| Formula | Symmetry | Case | Theory | Result |
|---|---|---|---|---|
| Zr$_3$Au | No. 123 | - | HSE06 | electronic density of states near the Fermi level (within about 0.2 eV) 0.585 states/eV per atom |
| C40 VSi2 | P6422 | (11-20) surface, 9.8 Å film | LDA | electronic density of states near the Fermi level (within about 0.2 eV) 0.706 states/eV per atom |
| Y$_4$PtIn$_3$(110) slab | No. 123 | film thickness 12.5 Å | r2SCAN+SOC | electronic density of states near the Fermi level (within about 0.2 eV) 0.640 states/eV per atom |
| CaPd$_2$PAs | No. 107 | - | HSE06 | electronic density of states near the Fermi level (within about 0.2 eV) 0.306 states/eV per atom |
| TiSi | - | thin (010)-oriented layer, approx. thickness 8 Å, Hf instead of the outermost Ti | PBEsol | electronic density of states near the Fermi level (within about 0.2 eV) 0.705 states/eV per atom |
| Pt$_2$CuGa(100) slab | No. 139 | film thickness 7.9 Å | HSE06 | electronic density of states near the Fermi level (within about 0.2 eV) 0.267 states/eV per atom |
| IrNi$_3$(110) slab | No. 123 | film thickness 11.0 Å | rev-vdW-DF2+SOC | electronic density of states near the Fermi level (within about 0.2 eV) 1.773 states/eV per atom; largest on-site spin moment 0.539 Bohr magnetons; largest magnitude of the atomic orbital moment μ$_L$ 0.097 Bohr magnetons |
| SrCa$_2$Au$_3$(110) slab | No. 123 | film thickness 12.9 Å | r2SCAN | electronic density of states near the Fermi level (within about 0.2 eV) 0.696 states/eV per atom |
| LaScPt$_2$Ge$_2$(10$\bar{1}$0) slab | No. 164 | film thickness 15.1 Å | PBEsol | electronic density of states near the Fermi level (within about 0.2 eV) 0.543 states/eV per atom |
| MoPt3Pd3 | P63/m | (0001) surface, 11.2 Å film | vdW-DF3-opt2 | electronic density of states near the Fermi level (within about 0.2 eV) 0.876 states/eV per atom |
| ZrCuSi | Pnma | (001) surface, 7.2 Å film | r2SCAN+SOC | electronic density of states near the Fermi level (within about 0.2 eV) 0.738 states/eV per atom |
| CoCu$_3$Al$_6$(11$\bar{2}$0) slab | No. 156 | film thickness 4.1 Å | r2SCAN+rVV10 | electronic density of states near the Fermi level (within about 0.2 eV) 0.521 states/eV per atom |